First-principles data

formula; space group; method; volume [Å³/atom]
wolframite-type ScTaO4; -; r2SCAN meta-GGA; 11.7
molybdenum chromium silicide MoCrSi2; P2_1; GGA-PBEsol; 13.1